Simulation summary

orthorhombic V$_{13}$Cr$_3$ [Amm2], neutral vanadium vacancy (site 5 of 7), 32-atom simulation cell by HSE => density of states within about 0.4 eV of the Fermi energy 0.941 states/eV per atom
2H-niobium diselenide, Al replacing Nb, 1 out of 8 by HSE06+D3(BJ) (remark: doubtful: the cells may differ in a second way, such as a distortion that only some of them made, so their differences needn't come from the stated change) => density of states within about 0.4 eV of the Fermi energy 0.359 states/eV per atom
trigonal Ti$_8$Al$_2$CN$_5$ [P-3m1], O replacing N (site 3 of 3), with 20% oxygen by GGA-PBEsol => density of states within about 0.4 eV of the Fermi energy 0.382 states/eV per atom
Zr4IrGa [I422], neutral Zr vacancy, 24-atom cell by MS-PBEl => density of states within about 0.4 eV of the Fermi energy 1.086 states/eV per atom
hexagonal Zr$_5$Sb$_4$ [P6$_3$/mcm], Hf replacing Zr (7-fold site), with 10% hafnium by r²SCAN => density of states within about 0.4 eV of the Fermi energy 0.559 states/eV per atom
monoclinic Fe$_4$PtNi [P2/m] by r²SCAN => density of states within about 0.4 eV of the Fermi energy 0.682 states/eV per atom, spin polarisation near the Fermi level -59.24 %, maximum atom-resolved spin moment 2.901 μ_B
trigonal ordered Hf$_{0.8}$Zr$_{0.2}$SeTe [P3m1], neutral Se vacancy (site 3 of 5), 45-atom simulation cell by rev-vdW-DF2 => density of states within about 0.4 eV of the Fermi energy 0.346 states/eV per atom
orthorhombic Si$_4$C$_3$Ge [Pmm2], N replacing C (site 2 of 2), with 8.33% nitrogen by GGA-PBEsol (remark: doubtful: the cells may differ in a second way, such as a distortion that only some of them made, so their differences needn't come from the stated change) => density of states within about 0.4 eV of the Fermi energy 0.098 states/eV per atom
Pd5Si [Cmcm], Pb substituting for Si, 1 in 6 by GGA-PBEsol => density of states within about 0.4 eV of the Fermi energy 0.757 states/eV per atom
ScCu4P2 [P42/mnm], neutral Sc vacancy, 28-atom cell by optPBE-vdW => density of states within about 0.4 eV of the Fermi energy 0.261 states/eV per atom
orthorhombic Ti$_5$Pt$_3$ [Cmmm], neutral Ti vacancy (site 1 of 3), 32-atom simulation cell by r²SCAN => density of states within about 0.4 eV of the Fermi energy 1.188 states/eV per atom
MgZrPtPd [F-43m] by OFR2 => density of states within about 0.4 eV of the Fermi energy 0.599 states/eV per atom